PbCo2F8 (I-42m, tetragonal)
functional: r2SCAN+U
sizes of spin moments (with spin-orbit coupling, Co): 3.09 μB

LaIr (P63/mmc)
functional: r2SCAN meta-GGA
shear modulus: 31.2 GPa
Young's modulus: 84.7 GPa
Poisson ratio: 0.36
density: 11 g/cm³
hydrostatic bulk modulus: 99.5 GPa
universal anisotropy index: 0.02

KRuH2Br8 (C2/m)
functional: r2SCAN+rVV10
electron mass (along b): 0.50 m_e
electron mass (along a): 2.9 m_e
electron mass (normal to the ab plane): 44 m_e

Mg2InVO6 (R3, rhombohedral)
functional: r2SCAN meta-GGA
quadrupole coupling size (V): 2.95 MHz
highest NQR line (V): 0.631 MHz